First-principles data

With HSE06, we obtain for the InAl$_2$As$_3$(100) surface (space group Pmn2$_1$, no. 31) (t$_{film}$ = 4.1 Å) a mean distance to the nearest neighbour of 2.431 Å, a distance between the film's outermost nuclei of 2.674 Å and a shortest distance between two atoms of 2.390 Å.
With r2SCAN, we obtain for the (110) surface of HfNbMnCo (space group F-43m) (8.7 Å film) a mean distance to the nearest neighbour of 2.591 Å, a distance between the film's outermost nuclei of 6.809 Å and a shortest distance between two atoms of 2.527 Å.
Calculations on the (0001) surface of D024 ZrPd3 (space group P63/mmc) (20.7 Å film) with r2SCAN yield a mean distance to the nearest neighbour of 2.779 Å, a distance between the film's outermost nuclei of 18.52 Å and a shortest distance between two atoms of 2.741 Å.
Calculations on the Y$_2$Sc$_3$(110) surface (space group I4/mmm, no. 139) (t$_{film}$ = 4.8 Å) with PBEsol yield a mean distance to the nearest neighbour of 3.064 Å, a distance between the film's outermost nuclei of 2.341 Å and a shortest distance between two atoms of 2.980 Å.
With r2SCAN, we obtain for the (11-20) facet of copper gallium telluride (CuGaTe$_2$) (space group P3m1, no. 156) (t$_{film}$ = 6.4 Å) a mean distance to the nearest neighbour of 2.544 Å, a distance between the film's outermost nuclei of 4.821 Å and a shortest distance between two atoms of 2.496 Å.
With r2SCAN, we obtain for the (010) surface of Mg2Cu (space group Fddd) (6.7 Å film) a mean distance to the nearest neighbour of 2.594 Å, a distance between the film's outermost nuclei of 5.942 Å and a shortest distance between two atoms of 2.493 Å.
With r2SCAN, we obtain for the (10-10) surface of Ni2AuIn (space group P6mm) (10.2 Å film) a mean distance to the nearest neighbour of 2.501 Å, a distance between the film's outermost nuclei of 8.687 Å and a shortest distance between two atoms of 2.396 Å.
With PBEsol, we obtain for the (100) surface of ZrCuSi2 (space group P4/nmm) (3.7 Å film) a mean distance to the nearest neighbour of 2.368 Å, a distance between the film's outermost nuclei of 2.826 Å and a shortest distance between two atoms of 2.226 Å.
Calculations on the MgZnO$_2$(100) surface (space group Pna2$_1$, no. 33) (t$_{film}$ = 14.1 Å) with r2SCAN yield a mean distance to the nearest neighbour of 1.929 Å, a distance between the film's outermost nuclei of 12.16 Å and a shortest distance between two atoms of 1.852 Å.
Calculations on the Ca$_2$YGa$_6$(10-10) surface (space group P6/mmm, no. 191) (t$_{film}$ = 12.7 Å) with PBEsol (remark: doubtful) yield a mean distance to the nearest neighbour of 2.737 Å, a distance between the film's outermost nuclei of 11.31 Å and a shortest distance between two atoms of 2.520 Å.
Calculations on a (010) thin film of Tl$_4$InI$_5$ (approximately 10 Å thick, with Na on the outermost In sites) with PBEsol yield a mean distance to the nearest neighbour of 3.334 Å, a height between the outermost atoms of 6.815 Å and a distance from a replaced site to the nearest atom of the rest of the film of 3.166 Å.
With r2SCAN, we obtain for the (11-20) facet of palladium metaarsenate (PdAs$_2$O$_6$) (space group P-31m, no. 162) (t$_{film}$ = 9.8 Å) a mean distance to the nearest neighbour of 1.821 Å, a distance between the film's outermost nuclei of 9.081 Å and a shortest distance between two atoms of 1.696 Å.